DFT results

## O_i near SiO₂ on polar-face 4H-SiC (model 3), 0.3 Å into the 4H-SiC from interface 1, the Si face, (0001), of 4H-SiC against SiO2, bonded to 2 Si at charge 0, bonded to 2 Si at charge -2
DFT-HSE06 results
remark: one site in one model; its depth differs with its charge
M_tot (spin) for charge state -1: 1 μB
nearest-neighbor distance of the O atom, to Si, charge state -1: 1.571 Å
q_IAO(O), charge state -1: -0.91 e
peak single-atom spin from Hirshfeld population analysis, on O, in the -1 charge state: 0.85 μB

## volume diffusion of oxygen in iridium
DFT-r2SCAN results
remark: this method missed its lab check
Q = E_f + Em (E_f = 0 if no defect must form): 2.86 eV

## TiN in Fm-3m, adsorbed atomic Cl on the (100) surface, unreconstructed, with the step along [010], on the vicinal (501) surface with terraces 10.5 Å wide, one Cl per 8.4 Å of step, with Cl at the step, bonded to 1 Ti of the step's edge and 1 Ti of the step's foot
RPBE on rescaled PBEsol geometries results
remark: not checked against measurements
relative energy ΔE with respect to the most favorable terrace site: -0.74 eV

## polar orthorhombic hafnium oxide in Pca2₁, Ti on the Hf site complexed with Zr on the Hf site (TiHf–ZrHf), charge +1, spin 1/2, about C1 symmetry, nucleus: Ti with 7 O at 1.88 to 2.27 Å, part of the defect, 2.15 Å from the atom with the most spin
PBEsol on HSE06 geometries results
remark: transition-metal guests' couplings missed their lab check; a lower, rearranged state exists; the electron may be partly the host's own; the orbital term is left out, and may be large
A_dip(⁴⁷Ti) (A∥ = A_iso + 2A_dip): -0.10 MHz

## InP (indium phosphide) in F4̄3m, O_P at the In core of the perfect 60° dislocation, Burgers vector 1/2⟨110⟩, line along ⟨110⟩, glide plane (111), core structure: glide set, with a 5/7 ring and a single period, one defect per 16.7 Å of line
DFT-r2SCAN results
remark: this method missed its lab check in Si; includes the potential of a charged line, which depends on the cell
binding energy to the dislocation (positive = attractive) at a Fermi level 0.22 eV above the VBM: 0.75 eV
binding energy to the dislocation (positive = attractive) at a Fermi level 0.89 eV above the VBM: 1.28 eV

## perovskite BaTiO3 with 2 N for O and 1 O vacancy in 8 formula units, lowest arrangement found, stress-free, space group P1, pseudocubic axes a ≤ b ≤ c
DFT-PBEsol results
remark: the same calculation in r2SCAN+rVV10 missed its lab check; the cell is polar, so this may be a frozen ferroelectric's response
polar soft-mode frequency ωSM along a: 77 cm^-1
frequency of the soft mode polarized along b: 167 cm^-1
soft-mode wavenumber along c: 154 cm^-1
ratio of the soft-mode dielectric strength to the ionic permittivity along a: 0.73
fraction of the b-axis ionic permittivity due to the soft mode: 0.26
relative weight of the soft mode in the phonon part of the permittivity (E ∥ c): 0.22

## H-terminated Ge(111) (one H per surface Ge atom), etch step (*Ge)GeH2F → *GeF + GeH2(g) (GeH2 leaving), simulation cell of 1.25 nm²
HSE06-D3(BJ)//r2SCAN+rVV10 results
remark: r2SCAN+rVV10 missed its lab check on desorption
ΔE_rxn (to separated products): 2.47 eV

## Ga₃AlP₄ in P4̄3m, Si at an interstitial site (Siᵢ), alloy with ordered site occupancies
DD-RSH-CAM results
remark: a lower state may be missing; the guest may have taken a host atom's site; a charge may not be stable; this method missed its lab check
transition level ε(2-/0) measured from the VBM: 2.09 eV
transition level ε(2-/0) measured down from the CBM: 0.28 eV